Simulation summary

Mo(110) with adsorbed CCHCHCCHCC was studied in rev-vdW-DF2, where its net atoms-in-molecules (AIM) charge of the adsorbate equals -2.70 e, its ΔΦ (after minus before adsorption) at one adsorbate per 1.12 nm² equals -0.31 eV and its top harmonic vibrational frequency of the adsorbed species equals 3023 cm⁻¹.
Within rev-vdW-DF2, O-precovered Ru(0001) (11.8 O per nm²) with adsorbed HF (surface cell area 1.02 nm²) is found to have a net atoms-in-molecules (AIM) charge of the adsorbate of -0.01 e, a change in work function due to adsorption of 0.16 eV and a top harmonic vibrational frequency of the adsorbed species of 3787 cm⁻¹.
Within rev-vdW-DF2, cyclic CCCH2CH2CCCH2CH adsorbed on the Rh(211) surface is found to have a net atoms-in-molecules (AIM) charge of the adsorbate of -0.64 e, a ΔΦ (after minus before adsorption) at one adsorbate per 1.07 nm² of -0.66 eV and a top harmonic vibrational frequency of the adsorbed species of 2984 cm⁻¹.
Within r2SCAN+rVV10, PhSH adsorbed on α-cristobalite SiO2(101) with 2.4 OSiMe3 and 2.4 OH per nm² (molecularly adsorbed at 0.61 per nm²) (remark: distant slab atoms move, so it may depend on the cell's size; one of several forms of this termination) is found to have a net QTAIM charge of the adsorbate of 0.04 e and an adsorption-induced change in vacuum level, ΔE_vac of -0.21 eV.
Si(CH3)3 adsorbed on Ir(111) was studied in rev-vdW-DF2, where its net atoms-in-molecules (AIM) charge of the adsorbate equals 0.47 e, its ΔΦ (after minus before adsorption) at one adsorbate per 1.03 nm² equals -0.49 eV and its top harmonic vibrational frequency of the adsorbed species equals 2986 cm⁻¹.